1. CdUBr6 (C2/m): r²SCAN+rVV10 volume 33.7 Å³ per atom
2. CaB2C (P42/mbc): DFT (r2SCAN) nearest neighbours (B–C) 1.57 Å, nearest neighbours (Ca–C) 2.64 Å
3. TaMoC (P3m1): DFT (r2SCAN) plasma frequency 5.34 eV, rms Fermi velocity 6.46 ×10⁵ m/s, resistivity times mean free path 11.6 ×10⁻¹⁶ Ω m², lowest plasma frequency 5.14 eV, highest plasma frequency 5.71 eV, resistivity times mean free path along best axis 10.7 ×10⁻¹⁶ Ω m²
4. VMo2Cr6 (C2/m): DFT (r2SCAN) plasma frequency 3.85 eV, rms Fermi velocity 4.66 ×10⁵ m/s, resistivity times mean free path 17.0 ×10⁻¹⁶ Ω m², lowest plasma frequency 3.25 eV, highest plasma frequency 4.74 eV, resistivity times mean free path along best axis 11.5 ×10⁻¹⁶ Ω m²
5. BiAuO3 (Cmcm): DFT (r2SCAN) mean Bader charge (Bi) 2.00 e, mean Bader charge (Au) 1.17 e, mean Bader charge (O) -1.06 e
6. Pa2U2Se7 (Imm2): DFT (r2SCAN) electrons per atom (filled shells, Se 4p) 4.4, band centre from the Fermi level (filled shells, Se 4p) -3.58 eV
7. Sc4PSe3 (I4/mmm): DFT (r2SCAN) states at the Fermi level per eV per atom of its element (Sc 3d) 0.71, states at the Fermi level per eV per atom of its element (P 3p) 0.050, states at the Fermi level per eV per atom of its element (Se 4p) 0.048
8. ZrFe6Ge6 (Immm): DFT (r2SCAN) states at the Fermi level per eV per atom of its element (Zr 4d) 0.73, states at the Fermi level per eV per atom of its element (Fe 3d) 0.44, states at the Fermi level per eV per atom of its element (Ge 4s) 0.029, states at the Fermi level per eV per atom of its element (Ge 4p) 0.15